| Formula | Functional | Result |
|---|---|---|
| a (20-23) grain boundary in Ru with O in hole 3 | r2SCAN (our DFT code, on a learned potential's structure, mesh ang: 32) | mean segregation energy ΔE_seg per point defect -1.01 eV |
| a Σ11(113) grain boundary in Ir with O in hole 1 | r2SCAN (VASP, on a learned potential's structure, cutoff ev: 450, mesh ang: 32) | mean segregation energy ΔE_seg per point defect -1.60 eV; grain boundary energy (GBE) -1.49 J/m2 |
| Σ = 19 (331) copper grain boundary, modeled in a supercell 2 times the base cell, with a substitutional sulfur solute on the expanded site | r2SCAN | mean segregation energy ΔE_seg per point defect -0.74 eV; grain boundary energy (GBE) 0.49 J/m2; excess volume per unit area 0.760 angstrom; RA 0.658 fΩ m² |
| Σ3 (110) twist grain boundary in Cu with a vacancy at the loose site | r2SCAN (VASP, on a learned potential's structure, grain ang: 13.5, mesh ang: 32, relaxed ang: 10) | mean segregation energy ΔE_seg per point defect -0.118 eV; grain boundary energy (GBE) 1.46 J/m2 |
| B-doped Rh Σ5(310) GB (interstitial site 1) | PET-MAD (a learned potential, grain ang: 20, relaxed ang: 14) | mean segregation energy ΔE_seg per point defect -1.09 eV; excess volume per unit area 0.497 angstrom |
| Σ = 11 (332) boundary in molybdenum with sulfur segregated to both the large-volume and the small-volume substitutional site | r2SCAN (VASP, on a learned potential's structure, cutoff ev: 450, mesh ang: 32, semicore: True) | mean segregation energy ΔE_seg per point defect -1.79 eV |
| Σ11(113) GB in Rh with interstitial H at site 1 | r2SCAN (VASP, on a learned potential's structure, coarse mesh) | mean segregation energy ΔE_seg per point defect -0.18 eV; grain boundary energy (GBE) 0.26 J/m2 |
| Σ3(112) tungsten grain boundary with hydrogen in interstice 3 and phosphorus replacing the host atom at the tight site | r2SCAN (VASP, on a learned potential's structure, cutoff ev: 450, mesh ang: 32, semicore: True) | mean segregation energy ΔE_seg per point defect -0.46 eV; grain boundary energy (GBE) -0.34 J/m2 |
| Σ11(113) grain boundary in Co with N at interstitial site 1 (2-fold supercell) | PET-OMATPES (a learned potential) | mean segregation energy ΔE_seg per point defect -0.59 eV; grain boundary energy (GBE) 0.13 J/m2; excess volume per unit area 0.245 angstrom |
| Cu Σ27(115) GB with interstitial C at site 1 (2× supercell) | PET-MAD (a learned potential) | mean segregation energy ΔE_seg per point defect -0.77 eV; excess volume per unit area 0.281 angstrom |
| Cu Σ17(410) GB with O substituted for Cu at the loose site | r2SCAN (our DFT code, on a learned potential's structure, mesh ang: 32) | mean segregation energy ΔE_seg per point defect -0.98 eV |
| a (10-13) grain boundary in Ru with S for its tight atom | LDA (Quantum ESPRESSO, on a learned potential's structure, mesh ang: 32) | mean segregation energy ΔE_seg per point defect -0.91 eV |
| Ru (10-15) grain boundary with interstitial C at sites 1 and 3 and substitutional O at the tight site | r2SCAN | mean segregation energy ΔE_seg per point defect -1.52 eV; grain boundary energy (GBE) -0.28 J/m2; excess volume per unit area 0.723 angstrom |
| Ru (11-21) grain boundary with C at interstitial site 2 | PET-MAD (a learned potential) | mean segregation energy ΔE_seg per point defect -0.26 eV; grain boundary energy (GBE) 0.48 J/m2; excess volume per unit area 0.308 angstrom |
| O-doped Mo Σ5(310) GB (interstitial site 3) | PET-MAD (a learned potential, grain ang: 16, relaxed ang: 11) | mean segregation energy ΔE_seg per point defect -2.41 eV; grain boundary energy (GBE) -0.82 J/m2; excess volume per unit area 0.572 angstrom |
| a Σ19(116) grain boundary in W with Cl for its roomy atom | r2SCAN (our DFT code, on a learned potential's structure, grain ang: 15, mesh ang: 32, relaxed ang: 10) | mean segregation energy ΔE_seg per point defect -3.10 eV |
| Σ9(114) W grain boundary with O segregated to interstitial position 1 in a supercell of 2 GB unit cells | r2SCAN (our DFT code, on a learned potential's structure, mesh ang: 32, spin orbit: True) | mean segregation energy ΔE_seg per point defect -2.63 eV; grain boundary energy (GBE) 1.66 J/m2 |
| Σ19(331) grain boundary in rhodium with interstitial sulfur at site 1 and nitrogen replacing the host atom at the spacious site | r2SCAN (VASP, on a learned potential's structure, cutoff ev: 450, mesh ang: 32, semicore: True) | mean segregation energy ΔE_seg per point defect -0.97 eV |
| a Σ5 twist (100) grain boundary in Co with F in hole 3 and N for its roomy atom and B for its tight atom | r2SCAN (our DFT code, mesh ang: 32) | mean segregation energy ΔE_seg per point defect -1.31 eV |
| Ir Σ9(221) grain boundary with a vacancy at the loose site | r2SCAN (our DFT code, on a learned potential's structure, coarse mesh) | mean segregation energy ΔE_seg per point defect -1.38 eV; grain boundary energy (GBE) 1.50 J/m2 |
| a Σ27(115) grain boundary in Ir, second form, with H for its tight atom | HSE06 (our DFT code, on a learned potential's structure, mesh ang: 24) | mean segregation energy ΔE_seg per point defect -0.52 eV; grain boundary energy (GBE) 1.66 J/m2 |
| Σ13(510) GB of Mo (one V_Mo each at the loosely and tightly packed sites) | HSE06 (our DFT code, on a learned potential's structure, coarse mesh) | mean segregation energy ΔE_seg per point defect -3.35 eV; grain boundary energy (GBE) 2.23 J/m2 |
| Σ = 3 (111) boundary in iridium with one Si_Ir per 2× cell at the site of large free volume | r2SCAN | mean segregation energy ΔE_seg per point defect -0.31 eV; excess volume per unit area 0.994 angstrom; RA 0.792 fΩ m² |
| Mo Σ11(113) GB + O_i (site 1) + S_i (site 3) + Mo vacancy (loose site) | PET-MAD (a learned potential) | mean segregation energy ΔE_seg per point defect -1.37 eV; excess volume per unit area 1.32 angstrom |
| a Σ5(210) grain boundary in Cu, second form, with C in hole 2 and O for its roomy atom | r2SCAN (our DFT code, on a learned potential's structure, mesh ang: 45) | mean segregation energy ΔE_seg per point defect -0.87 eV; grain boundary energy (GBE) 0.12 J/m2 |
| a Σ5(310) grain boundary in Co with C in hole 1 | r2SCAN (VASP, cutoff ev: 450, mesh ang: 32) | mean segregation energy ΔE_seg per point defect -0.91 eV; grain boundary energy (GBE) 0.66 J/m2 |
| a (21-30) grain boundary in Ru, second form, with its tight atom taken out | r2SCAN | mean segregation energy ΔE_seg per point defect -0.933 eV; grain boundary energy (GBE) 2.905 J/m2; excess volume per unit area 0.587 angstrom; RA 1.360 fΩ m² |
| Σ5(210) boundary in iridium modeled in a 2-fold cell with Si occupying interstice 1 and B occupying interstice 2 | r2SCAN (VASP, on a learned potential's structure, cutoff ev: 450, mesh ang: 32) | mean segregation energy ΔE_seg per point defect -1.31 eV |
| a (10-15) grain boundary in Ru with S in hole 3 and O for its roomy atom | r2SCAN (VASP, on a learned potential's structure, coarse mesh) | mean segregation energy ΔE_seg per point defect -1.45 eV |
| a Σ11(113) grain boundary in Ir with P for its roomy atom | r2SCAN (VASP, on a learned potential's structure, grain ang: 15, mesh ang: 32, relaxed ang: 10) | mean segregation energy ΔE_seg per point defect -1.70 eV; grain boundary energy (GBE) -1.62 J/m2 |
| a Σ19(116) grain boundary in Cu with O in hole 2 and C in hole 3 and S for its roomy atom | PET-MAD (a learned potential) | mean segregation energy ΔE_seg per point defect -0.23 eV; excess volume per unit area 0.948 angstrom |
| a Σ5(210) grain boundary in Ir with S in hole 1 | r2SCAN (our DFT code, on a learned potential's structure, mesh ang: 32) | mean segregation energy ΔE_seg per point defect -1.79 eV; grain boundary energy (GBE) -0.0700 J/m2 |